Simulation summary

Compound & Case & Functional & Remark & Result \\
\hline
monoclinic HfO$_2$($\bar{1}$11) after fluorination to a coverage of 18.3 F/nm² & one impact of a neutral 25 eV Cl atom, incident along the normal, aimed at a point 0.1 Å from the highest Hf atom, on a line that passes 0.54 Å from F 1.8 Å above the top and 0.10 Å from Hf at the top, slab at 0 K & r²SCAN molecular dynamics & one trajectory, not a mean & maximum recoil energy of any F target atom 14.11 eV \\
the gas-phase reaction MoCp2 + Si(OH)(CH3)(OSiH3)2 → MoH(OSi(CH3)(OSiH3)2)Cp2 & second reactant: a molecular model of a silanol beside a methyl; surface modeled: a low-k organosilicate & PW6B95-D3(BJ)//ωB97X-D3(BJ) & not checked against measurements & enthalpy barrier at 298 K with respect to the free reactants on the triplet potential energy surface 71.1 kJ/mol \\